Calculated properties

DFT-HSE06 gives Nb2Ta2CN [P-3m1] (lattice parameters set to Ta2Mo2CN values) a mean density of states in a window of roughly ±0.2 eV centred on EF of 0.289 states/eV per atom.